Calculated properties

Cu2ZnGaTe4 (space group I-42m), Co substituting for Cu, 1 in 8 by DFT-PBEsol → ΔE_sub 0.62 eV